Computed values

We ran r2SCAN on Ta in the symmetric tilt Σ3(112)/[1-10] GB of fcc Cu (solute at its minimum-energy site, area per solute 0.63 nm²) and found that its shortest Ta–Cu interatomic distance involving the solute is 2.57 Å, its Bader charge of the Ta solute is 1.20 e and its volume of the Voronoi polyhedron around the Ta solute is 12.8 Å³.